First-principles data

In2ZrS4Cl2 (C2/m) was studied in r2SCAN+rVV10, where its density ρ equals 4.02 g/cm^3, its formation energy with respect to competing phases equals 75 meV atom⁻¹ and its E_coh equals 4.17 eV atom⁻¹. chalcopyrite zinc germanium diarsenide was studied in r²SCAN, where its density ρ equals 5.30 g/cm^3, its formation energy with respect to competing phases equals -61 meV atom⁻¹ and its E_coh equals 3.00 eV atom⁻¹. When ZnGeAs2 (I-42d) is measured, the density is 5.32 g/cm³ (chalcopyrite).